Simulation summary

According to HISS, Bi8Sm13Na19O40 (P1) (remark: 4f levels left out) has a calculated bandgap energy E_g from HISS of 1.75 eV and a calculated HISS minimum direct gap minus fundamental gap of 0.02 eV.